Simulation summary

Calculations on the gas-phase dissociative electron attachment e⁻ + GeMe2Br → GeMe2⁻ + Br with r2SCAN-D4//ωB97X-D3(BJ) (remark: not checked against measurements) yield a thermochemical threshold at 0 K of 2.13 eV.
Calculations on the reaction O-H* + Hf(NMe2)4 → O-Hf(NMe2)3* + HNMe2 (Hf(NMe2)4 = tetrakis(dimethylamido)hafnium) at a full inhibitor layer of acetic acid (bound by AcOH + OH* → C2H3O2* + H2O; 3.9 per nm²), less one molecule per cell, on OH-terminated amorphous Ta₂O₅ (4.7 OH nm⁻²) (1.27 nm² supercell, gas pressure 10 Pa) with transition-state theory on optB88-vdW//r2SCAN+rVV10 (remark: not checked against measurements; from a constrained structure, not a true saddle; one patch of a glass that a learned potential made; the slab has a lower form; with estimated vibrations) yield a lg(k_rev/s⁻¹), T = 250 °C of 6.0 and a base-10 logarithm of the reactive sticking coefficient, 250 °C of 0.0.
Calculations on Ir in an interstitial position (Irᵢ) in alpha-aluminium oxide [No. 167] (net spin moment: 0 μB for charge +1, 1 μB for charge 0) with DD-r2SCAN (remark: one charge is never the lowest (negative U); such barriers missed their lab check, and real ones can be far lower) yield a Marcus-theory energy barrier to electron capture, initial charge +1 of 0.22 eV and a Marcus barrier for valence-band hole capture by the 0 charge state of 2.04 eV.
Calculations on water-induced Si–Si bond scission in the Si(OH)₃-SiH₂OH cluster model of silicon in aqueous solution (associative pathway in pure water, 3 extra explicit H2O) with ωB97M-V/SMD//B3LYP-D4 (remark: this method missed its lab check) yield an electronic energy of the reactant complex relative to the isolated reactants of -51.4 kJ mol⁻¹, a TS1 electronic energy relative to infinitely separated reactants (Si-O bond forming, 2 H transfers) of 26.7 kJ mol⁻¹, an electronic energy of intermediate 1 (adduct) referenced to the infinitely separated reactants of 18.1 kJ mol⁻¹, a second-step (H transfer) transition-state electronic energy relative to the reactants at infinite separation of 28.2 kJ mol⁻¹, an electronic energy of the second intermediate (adduct) relative to the isolated reactants of -10.8 kJ mol⁻¹ and an electronic energy of the third transition state relative to the separated reactants (Si-Si breaks and H transfer) of 45.9 kJ/mol.